Calculated properties

A Mo atom (in a molecule with no bond to the surface; bonded to 4 N) of intact adsorbed Mo(NtBu)2(NMe2)2 on OH-terminated α-cristobalite SiO2(101) bearing 4.9 single Si–OH groups per square nanometer (0.61 nm⁻² coverage) was studied in r²SCAN ΔSCF on r²SCAN+rVV10 geometries (remark: not checked against measurements; less sure for a transition metal in a compound), where its core-level Mo 3d5/2 binding-energy shift (relative to Mo bonded to 4 N in gaseous Mo(NtBu)2(NMe2)2) equals 0.86 eV, its initial-state part of the Mo 3d5/2 shift (relative to Mo bonded to 4 N in gaseous Mo(NtBu)2(NMe2)2) equals 1.47 eV and its final-state (screening) part of the Mo 3d5/2 shift (relative to Mo bonded to 4 N in gaseous Mo(NtBu)2(NMe2)2) equals -0.61 eV.